Simulation summary

| Crystal | Symmetry | Case | Functional | Remark | Binding energy (of the most stable configuration found, positive if they attract) [eV] |
|---|---|---|---|---|---|
| Cu (copper) | No. 225 | substitutional-interstitial Zn-O pair (Zn on the Cu site), supercell, N_sites = 108 | RPBE on rescaled r²SCAN geometries | not checked against measurements | 0.091 |